{"compound": "Ba2SrS3", "space_group": "P-3m1", "method": "MS0", "effective mass of electrons [m₀]": 0.46}
{"compound": "Ba₂NiPdO₆", "space_group": "P3m1, No. 156", "method": "PBEsol+U", "effective mass of electrons [m₀]": 3.05}
{"compound": "ordered Sc₀.₅Ga₀.₂₅Al₀.₂₅N", "space_group": "P3m1, No. 156", "method": "optB88-vdW", "effective mass of electrons [m₀]": 0.30}
{"compound": "KSrP", "space_group": "R3̄m, No. 166", "method": "SOGGA", "effective mass of electrons [m₀]": 0.22}
{"compound": "Cs₂YLuS₄", "space_group": "P3̄m1, No. 164", "method": "PBEsol", "effective mass of electrons [m₀]": 0.47}
{"compound": "ordered Mg₀.₆Hg₀.₄Se", "space_group": "R3m, No. 160", "method": "PBEsol", "effective mass of electrons [m₀]": 0.06}
{"compound": "PbCd₂Se₃", "space_group": "P3m1, No. 156", "method": "PBEsol", "effective mass of electrons [m₀]": 0.20}
{"compound": "ordered Mg₀.₄Cd₀.₂Zn₀.₄Se", "space_group": "I4̄m2, No. 119", "method": "HISS", "effective mass of electrons [m₀]": 0.17}
{"compound": "Mg2AsN3", "space_group": "Cmc21", "method": "PBEsol", "effective mass of electrons [m₀]": 0.27}
{"compound": "TiRhP", "space_group": "F4̄3m, No. 216", "method": "vdW-DF", "effective mass of electrons [m₀]": 0.63}
{"compound": "CsNa5H4F2", "space_group": "Cmmm", "method": "LDA", "effective mass of electrons [m₀]": 2.34}
{"compound": "CaGa2SiN4", "space_group": "I-42m", "method": "TASK", "effective mass of electrons [m₀]": 0.25}
{"compound": "MgThI4Br2", "space_group": "C2/m", "method": "HSE06+D3(BJ)", "effective mass of electrons [m₀]": 0.97}
{"compound": "LaSbO₃", "space_group": "R3m, No. 160", "method": "r2SCAN", "effective mass of electrons [m₀]": 0.77}
{"compound": "NaLaTe₂", "space_group": "P3̄m1, No. 164", "method": "MGGAC", "effective mass of electrons [m₀]": 0.84}
{"compound": "K₂PbSnSb₂", "space_group": "P3m1, No. 156", "method": "LDA", "remark": "doubtful: the gap is so narrow that the bands may be inverted", "effective mass of electrons [m₀]": 0.23}
{"compound": "Cs₂SnBr₃ClI₂", "space_group": "Fmm2, No. 42", "method": "r2SCAN", "effective mass of electrons [m₀]": 0.38}
{"compound": "Y₃Ga₂InN₆", "space_group": "C2/m, No. 12", "method": "HSE06", "effective mass of electrons [m₀]": 0.15}
{"compound": "BaSiSe3", "space_group": "C2/m", "method": "MGGAC", "effective mass of electrons [m₀]": 0.74}
{"compound": "ordered AlP₀.₂Sb₀.₈", "space_group": "R3m, No. 160", "method": "LAK", "effective mass of electrons [m₀]": 0.19}
{"compound": "Zr₂HfS₂Se₄", "space_group": "P3m1, No. 156", "method": "revTPSS", "effective mass of electrons [m₀]": 0.51}
{"compound": "Ca2PbSnO6", "space_group": "P21/c", "method": "PBEsol", "effective mass of electrons [m₀]": 0.47}
{"compound": "Cd₃Te₂Cl₂", "space_group": "I2₁3, No. 199", "method": "mBEEF", "effective mass of electrons [m₀]": 0.23}
{"compound": "In₂Ga₃P₃Se₃", "space_group": "Pmm2, No. 25", "method": "PBEsol", "effective mass of electrons [m₀]": 0.10}